Calculated properties

| Formula | Case | Functional | Remark | Electric quadrupole interaction constant C_Q(⁶⁷Zn) [MHz] |
|---|---|---|---|---|
| reduced-density amorphous InGaZnO₄ (ρ = 5.53 g cm⁻³) | Zn atom (bonded to 4 O; 3.71 Å from the defect) at interstitial H (charge -1; as a hydroxyl; nearest metals Zn at 2.5 Å, Zn at 2.5 Å, Zn at 2.7 Å, Zn at 3.2 Å and Zn at 3.6 Å) | HSE06 on r2SCAN geometries | such values missed their lab check; a learned potential made the glass; it may ionize in a larger cell; metals trap two of the electrons, and in HSE06 such forms are almost never as stable as charge +1; includes a lasting rearrangement of the glass | 27.7 |